Simulation summary

BiLaO4 (C2/c), Fe substituting for Bi (FeBi) / r²SCAN with HSE06 band edges (remark: further charges may be stable) / spectral width of the emission at T = 300 K (h⁺ capture, initial q = 0) 0.49 eV
ZnRhSr2 (R3m) / r²SCAN+rVV10 / layer height h from lowest to highest nucleus 3.89 Å / strain ε of the layer when freed from the bulk 0.9 % / center-to-center distance between adjacent layers in the bulk 7.90 Å / shortest interlayer contact 4.61 Å
RbCdCO3F(0001) slab (P-6m2), terminated by RbF over CdCO3, from the bulk band edges / HSE06 hybrid DFT / VBM depth below vacuum 5.12 eV
K2NiF4-type Ca2GeO4 (I4/mmm), interstitial O, in the growth that favours it most / r²SCAN with HSE06 band edges (remark: further charges may be stable) / energy of defect formation with the Fermi level at the gap centre 2.24 eV
AlTi2C (R-3m), neutral C monovacancy (VC), at the C-rich extreme / r2SCAN meta-GGA / formation energy E_f 3.24 eV
Sr2SnO8H8(010) slab (P2_1/c), terminated by H over O / r2SCAN meta-GGA / vertical relaxation of surface hydrogen (negative towards the centre of the slab) 0.28 Å
RhZnF6(01-12) slab (R-3), terminated by F over 2 F / r2SCAN meta-GGA / E_surf 0.32 J m⁻²
Cu2InAlS4 (I-4), (101) surface, ending in S over Al, from the bulk band edges / r2SCAN meta-GGA / CBM depth below vacuum 4.37 eV
SrS (Pm-3m), (111) surface, ending in half a plane of Sr over S / r2SCAN meta-GGA / E_surf 0.54 J m⁻²
BiSrS2F (P4/nmm), Bi monovacancy (VBi) / r²SCAN+rVV10 with HSE06 band edges (remark: By its imaginary polar vibration the perfect crystal would distort at 0 K, and these numbers are for the undistorted form) / 0–0 transition energy for electron capture starting from charge state +3 0.83 eV / relaxation energy E_rel (electron capture, initial charge +3) 1.06 eV
Ti2TeSe6 (C2/m), (20-1) surface, ending in 3 Se over Ti2Te / r²SCAN+rVV10 / electron work function 5.39 eV
Al2AsP(001) slab (P-4m2), terminated by a half layer of Al over P, from the bulk band edges / r2SCAN meta-GGA / VBM depth below vacuum 5.66 eV